Simulation summary

We ran GGA-PBEsol on cubic rocksalt (B1) Al0.67Sc0.33N doped with germanium on 18.8% of the cation sites, charge-balanced by vacancies on 6.25% of the cation sites (σ = 0, single SQS configuration, Al20Sc16Ge9N48) (remark: not checked against measurements) and found that its cell length a is 4.251 angstrom.
When CNH adsorbed on Si-terminated IrSi(011) (axes b < a < c) is calculated with rev-vdW-DF2, the net atoms-in-molecules (AIM) charge of the adsorbate is -0.74 e, the ΔΦ_ads at an area of 1.57 nm² per adsorbate is -0.21 eV and the largest harmonic frequency of the adsorbed species is 3349 cm⁻¹.
We ran scalar-relativistic r2SCAN on an isolated system of one neutral carbon atom and one neutral palladium atom (lowest-energy state found, μ > 0 for Pd(δ+) polarity) and found that its dipole at 0.45 Å internuclear separation is 0.00 D, its dipole at 0.5 Å internuclear separation is -0.24 D, its dipole at 0.6 Å internuclear separation is -2.08 D, its dipole at 0.7 Å internuclear separation is -4.57 D, its dipole at 0.8 Å internuclear separation is -4.08 D and its dipole at 0.9 Å internuclear separation is -3.54 D.
We ran optB88-vdW//rev-vdW-DF2 on the reaction SiHCl* → SiCl* + H* on Rh(211) (remark: the same calculation in rev-vdW-DF2 missed its lab check) and found that its activation barrier relative to the adsorbed reactant is 0.11 eV.
When cyclo[C(CH2CH3)CHCH(O)CHCH](ads) + O(ads) → cyclo[C(CHCH3)CHCH(O)CHCH](ads) + OH(ads) on Ru(10-11) is calculated with rev-vdW-DF2 (remark: not checked against measurements), the ΔEr (each adsorbed species calculated separately) is -0.01 eV.
We ran r²SCAN on (111) cleavage through a layer of substitutional Al on Si sites in silicon (Si) (Fd-3m) (Γ_Al = 1.95 nm⁻² (1 per 4 primitive 2D cells), cell charge q = 0, cleaved between atomic planes spaced by 2.36 Å) and found that its unrelaxed separation energy at an opening displacement of 2.2 Å is 2.888 J/m² and its unrelaxed W_sep at large separation is 3.033 J/m².
We ran LAK on r2SCAN geometries on an In atom (bonded to 5 O; to 6 O without the defect; 2.59 Å from the defect) at an O vacancy (charge 0; the missing O was bonded to 2 In, 1 Ga and 1 Zn; nearest metals Zn at 1.8 Å, In at 1.8 Å, Ga at 2.3 Å, In at 2.6 Å and Zn at 3.3 Å) in amorphous indium gallium zinc oxide with an atomic ratio of In:Ga:Zn = 1:3:6 (remark: such values missed their lab check, which had only other elements; a learned potential made the glass; it may ionize in a larger cell) and found that its C_Q(¹¹⁵In) is 243 MHz.
When gaseous BCl2(OtBu) (name: (tert-butoxy)dichloroborane) is calculated with r2SCAN-D4//ωB97X-D3(BJ) (remark: not checked against measurements; the ion is at best metastable), the anion VDE is 1.44 eV.
We ran r2SCAN+rVV10 on clean TiN(100) with adsorbed TiBr4 (molecularly adsorbed at 0.86 per nm²) (remark: this method missed its lab check) and found that its ΔE_ads (negative means binding) is -4.34 eV.
We ran r²SCAN on InGaZnO4 (space group R3m) doped with 3.1×10²¹ cm⁻³ Zr on 25% of the Zn sites (crystalline, Ga and Zn in distinct layers, ordered neutral dopants, lattice constants fixed at pristine r2SCAN values, SOC neglected) (remark: not checked against measurements; the valence band edge is ill-defined) and found that its change in energy with doping of the lowest level arising from valence band edge splitting is -2.383 eV, its VBM spectral weight (lowest split component) is 8 %, its energy shift upon doping of the second-lowest component of the split valence band maximum is -1.146 eV, its second-lowest-sublevel spectral weight of the split valence band edge Ev is 22 %, its shift on doping of the third-lowest level into which the valence band edge splits is -0.515 eV and its spectral weight of the third-lowest level into which the valence band edge splits is 29 %.
When a free-standing (110) film of 8 cation layers cut from monoclinic (P21/c) Hf0.5Zr0.5O2 (Hf and Zr in alternate planes, with 1 × (O replaced by NH) on each face per 38 Å² cell) is calculated with one-shot HSE06 on r2SCAN+rVV10 orbitals and geometries (remark: this method missed its lab check; sensitive to the arrangement of H; the k-mesh can miss a band edge), the ionization energy from the bulk VBM at the surface with the higher vacuum level is 6.62 eV and the ionization energy from the bulk VBM at the surface with the lower vacuum level is 6.57 eV.
When SiHF* → SiH* + F* on Mo(110) is calculated with rev-vdW-DF2 (remark: not checked against measurements), the ΔEr (each adsorbed species calculated separately) is 0.14 eV.